Formula & Space group & Case & Theory & Result & measured \\
\hline
monoclinic ZnCdMg₂O₄ & Cm & ε_biax = -0.5% in the (001) plane & HSE & calculated Eg^dir 2.973 eV & - \\
CsKSe & C2/m & on the lattice of CsTlSe & GGA-PBEsol & calculated Eg^dir 1.514 eV & - \\
tetragonal ZnSr₂Te₂F₂ & P4̄m2 & ε_biax = +3.6% in the (100) plane & DD-RSH-CAM & calculated Eg^dir 2.682 eV & - \\
orthorhombic AlGa₃SbAs₃ & Pmm2 & - & HSE & calculated Eg^dir 1.167 eV; hole effective mass (harmonic mean over directions) 0.153 m0 & - \\
Na3AuS2 & R-3c & - & HSE & calculated Eg^dir 3.966 eV & - \\
rhombohedral Al₃BP₄ & R3m & - & HSE & calculated Eg^dir 1.946 eV & - \\
MgZnSn2P3Sb & P1 & - & HSE & calculated Eg^dir 1.232 eV & - \\
rhombohedral trimagnesium dinitride & R3̄c & 16 GPa & DD-RSH-CAM & calculated Eg^dir 3.322 eV & Mg3N2 (anti-bixbyite, Ia-3) at ambient pressure: band gap 2.8 eV \\